Calculated properties

Fe<sub>0.65</sub>P<sub>0.19</sub>B<sub>0.16</sub> metallic glass
functional: r2SCAN
remark: a learned potential made the glass; this method failed its lab check
vibrational contribution to the thermal conductivity at 300 K: 0.78 W/m-K

glassy Al0.46Zr0.38Hf0.16Ox
functional: r²SCAN+rVV10
remark: a learned potential made the glass
constant-volume specific heat (harmonic approximation, 500 K): 0.575 J/g·K
constant-volume specific heat (harmonic approximation, 600 K): 0.598 J/g·K

a-Se<sub>0.53</sub>Sb<sub>0.34</sub>As<sub>0.13</sub>
functional: r²SCAN+rVV10
remark: a learned potential made the glass; this method failed its lab check; its conductivities tend to be low
thermal conductivity at 100 K from Allen-Feldman theory: 0.149 W/m-K
thermal conductivity at 150 K from Allen-Feldman theory: 0.159 W/m-K
thermal conductivity at 200 K from Allen-Feldman theory: 0.163 W/m-K
thermal conductivity at 250 K from Allen-Feldman theory: 0.165 W/m-K
thermal conductivity at 400 K from Allen-Feldman theory: 0.168 W/m-K
thermal conductivity at 500 K from Allen-Feldman theory: 0.168 W/m-K

amorphous zirconium hafnium oxide (Zr<sub>0.56</sub>Hf<sub>0.44</sub>O<sub>2</sub>)
functional: r²SCAN+rVV10
remark: a learned potential made the glass; this method failed its lab check; its conductivities tend to be low
thermal conductivity at 100 K from Allen-Feldman theory: 0.440 W/m-K
thermal conductivity at 150 K from Allen-Feldman theory: 0.627 W/m-K
thermal conductivity at 200 K from Allen-Feldman theory: 0.765 W/m-K
thermal conductivity at 250 K from Allen-Feldman theory: 0.864 W/m-K
thermal conductivity at 400 K from Allen-Feldman theory: 1.02 W/m-K
thermal conductivity at 500 K from Allen-Feldman theory: 1.07 W/m-K